{"formula": "HfCoNi4", "sg": "F-43m", "xc": "r2SCAN meta-GGA", "calculated band gap [eV]": 0.00}
{"formula": "Na₄MgWO₆(010) surface", "sg": "Fdd2, no. 43", "xc": "r²SCAN+rVV10", "surface energy [J/m²]": 0.94}
{"formula": "Cu₂Au₄O₃", "sg": "Pm, no. 6", "xc": "r2SCAN meta-GGA", "remark": "the magnetic order is undecided", "largest atomic moment [μB]": 0.97, "magnetisation [T]": 0.17, "size of the spin polarisation at Fermi level [%]": 3}
{"formula": "MnRh₃Sb₄", "sg": "Pmna, no. 53", "xc": "r²SCAN+rVV10", "largest atomic moment [μB]": 3.81, "magnetisation [T]": 0.00, "size of the spin polarisation at Fermi level [%]": 0.00, "lead of parallel spins over the best other order [meV per magnetic atom]": -26}
{"formula": "ordered Zr₀.₅Ti₀.₅MnGe", "sg": "Pmc2₁, no. 26", "xc": "r²SCAN+DMFT at 600 K with a fixed double counting, paramagnetic", "paramagnet's gap by DMFT [eV]": 0.0, "instantaneous local moment by DMFT [μB]": 2.81, "lasting local moment by DMFT [μB]": 2.18}
{"formula": "SrCa₄Si₂", "sg": "P4/nmm, no. 129", "xc": "r2SCAN meta-GGA", "net magnetic moment [μB per atom]": 0.00}
{"formula": "Ca₃Sc", "sg": "P4/mmm, no. 123", "xc": "r2SCAN meta-GGA", "volume [Å³ per atom]": 37.4}
{"formula": "Co₈B(311) surface", "sg": "Fm3̄m, no. 225", "xc": "r2SCAN meta-GGA", "work function [eV]": 4.49}
{"formula": "PtN₂O₇", "sg": "Pc, no. 7", "xc": "r²SCAN+rVV10", "volume [Å³ per atom]": 12.9}
{"formula": "TaOsAs", "sg": "F4̄3m, no. 216", "xc": "r2SCAN meta-GGA", "density [g/cm³]": 13.81, "energy above competing phases [meV/atom]": 68, "cohesive energy [eV/atom]": 6.67, "states at Fermi level [per eV per atom]": 0.01}
{"formula": "Zr3O", "sg": "Cmc21", "xc": "DFT (PBEsol)", "density [g/cm³]": 6.89, "energy above competing phases [meV/atom]": 50, "states at Fermi level [per eV per atom]": 0.66}
{"formula": "CsBi₁₁Fe₁₂MoO₃₈", "sg": "Imm2, no. 44", "xc": "r²SCAN+rVV10", "density [g/cm³]": 6.56, "energy above competing phases [meV/atom]": 136, "cohesive energy [eV/atom]": 4.69}
{"formula": "NaCu₃Te₂(011̄5) surface", "sg": "R3m, no. 160", "xc": "r²SCAN+rVV10", "surface energy [J/m²]": 0.39}
{"formula": "Pb2Tc3O8", "sg": "P2/m", "case": "(20-1) surface", "xc": "r2SCAN meta-GGA", "work function [eV]": 4.22}
{"formula": "Ba₂Sc₂Te₅", "sg": "Immm, no. 71", "xc": "r2SCAN meta-GGA", "formation energy [eV per atom]": -1.73}
{"formula": "Sr₂TiSiO₆", "sg": "P4/mmm, no. 123", "xc": "r2SCAN meta-GGA", "density [g/cm³]": 5.29, "energy above competing phases [meV/atom]": 139, "cohesive energy [eV/atom]": 6.22}
{"formula": "Cu2CoSe3", "sg": "P-3m1", "xc": "r²SCAN+rVV10", "formation energy [eV per atom]": -0.22}
{"formula": "Th2COTe", "sg": "I-4m2", "xc": "r2SCAN meta-GGA", "net magnetic moment [μB per atom]": 0.00}
{"formula": "TaMoO", "sg": "P2₁, no. 4", "xc": "r2SCAN meta-GGA", "formation energy [eV per atom]": -1.44}
{"formula": "Mn₂IrAl", "sg": "Pm, no. 6", "xc": "r2SCAN meta-GGA", "volume [Å³ per atom]": 14.0}
{"formula": "BiNbO5", "sg": "P2", "xc": "r²SCAN+rVV10", "remark": "the magnetic order is undecided", "net magnetic moment [μB per atom]": 0.09}
{"formula": "Ba₃Ta₄O₁₂(100) surface", "sg": "P4/mmm, no. 123", "xc": "r2SCAN meta-GGA", "surface energy [J/m²]": 1.06}
{"formula": "ZnFeInO₄", "sg": "P6̄m2, no. 187", "xc": "r²SCAN+U", "largest atomic moment [μB]": 3.83, "magnetisation [T]": 0.00, "lead of parallel spins over the best other order [meV per magnetic atom]": -198}
{"formula": "Sr₃CoNbN₄", "sg": "Pnna, no. 52", "xc": "r2SCAN meta-GGA", "formation energy [eV per atom]": -0.93}
{"formula": "CsGaO₂", "sg": "I4̄2d, no. 122", "xc": "r²SCAN+rVV10", "formation energy [eV per atom]": -2.05}
{"formula": "BiSc2Se5", "sg": "C2/m", "xc": "r²SCAN+rVV10", "density [g/cm³]": 5.54, "energy above competing phases [meV/atom]": 66, "cohesive energy [eV/atom]": 4.37}
{"formula": "HfNbSi2", "sg": "P21/m", "xc": "r2SCAN meta-GGA", "net magnetic moment [μB per atom]": 0.00}
{"formula": "Ni₆PtO₈", "sg": "Fm3̄m, no. 225", "xc": "r²SCAN+U", "volume [Å³ per atom]": 9.9}
{"formula": "post-aragonite CaCO3", "sg": "Pmmn", "xc": "DD-r²SCANH", "calculated band gap [eV]": 8.37}
{"formula": "Ni₈Pt", "sg": "I4/mmm, no. 139", "case": "double counting: fixed, bands: pbesol, kelvin: 600", "xc": "PBEsol+DMFT at 600 K with a fixed double counting, paramagnetic", "paramagnet's gap by DMFT [eV]": 0.0, "mass enhancement by DMFT": 1.97, "electronic heat capacity coefficient γ by DMFT, per formula unit [mJ/(mol K²)]": 147.2, "paramagnet's largest lasting local moment along one axis by DMFT [μB]": 0.32, "largest instantaneous local moment along one axis by DMFT [μB]": 1.05}
{"formula": "Nb₂MoZn₆", "sg": "P3̄m1, no. 164", "xc": "r2SCAN meta-GGA", "net magnetic moment [μB per atom]": 0.00}
{"formula": "PbGe2O6", "sg": "P21212", "xc": "r2SCAN meta-GGA", "density [g/cm³]": 7.78, "energy above competing phases [meV/atom]": 31, "cohesive energy [eV/atom]": 4.58}